First-principles data

With the learned potential PET-MAD, at its own relaxed structure and not DFT's, we obtain for MoP2O8 [P1] a volume in a learned potential, at its own relaxed structure of 14.54 Å³ per atom, a formation energy in a learned potential, at its own relaxed structures of -2.121 eV per atom and an energy above rivals in a learned potential, at its own relaxed structures of 52 meV per atom.

Calculations on Na4U3O10 [I4/mmm] with the learned potential PET-OMATPES, at its own relaxed structure and not DFT's yield a volume in a learned potential, at its own relaxed structure of 15.32 Å³ per atom, a formation energy in a learned potential, at its own relaxed structures of -2.851 eV per atom and an energy above rivals in a learned potential, at its own relaxed structures of 181 meV per atom.

Calculations on Li6Cu2MgO6 [C2/m] with the learned potential PET-MAD, at its own relaxed structure and not DFT's yield a volume in a learned potential, at its own relaxed structure of 9.83 Å³ per atom, a formation energy in a learned potential, at its own relaxed structures of -1.744 eV per atom and an energy above rivals in a learned potential, at its own relaxed structures of 79 meV per atom.

With the learned potential PET-OMATPES, at its own relaxed structure and not DFT's, we obtain for MnPt2Se4 [C2/m] a volume in a learned potential, at its own relaxed structure of 20.38 Å³ per atom, a formation energy in a learned potential, at its own relaxed structures of -0.453 eV per atom and an energy above rivals in a learned potential, at its own relaxed structures of 136 meV per atom.